Calculated properties

| Compound | Case | Theory | Remark | In 1s XPS binding energy shift (initial-state approximation) referenced to the mean of all In sites in the defect-free film [eV] | In 1s BE shift (initial state only, same atom, defective minus pristine) [eV] |
|---|---|---|---|---|---|
| amorphous In-Zn oxide (In:Zn = 5:1) | In atom (bonded to 5 O and 1 H; to 6 O without the defect; 1.94 Å from the defect) at interstitial H (charge -1; as H on metal; nearest metals In at 1.9 Å, In at 1.9 Å, In at 3.2 Å, In at 3.2 Å and In at 3.5 Å) | r2SCAN meta-GGA | not checked against measurements; a learned potential made the glass; usually not the lowest form at this charge; includes a lasting rearrangement of the glass; without the cell's charged background, about 0.2 eV higher per unit of positive charge; with the core hole its sign may differ | -0.14 | 0.03 |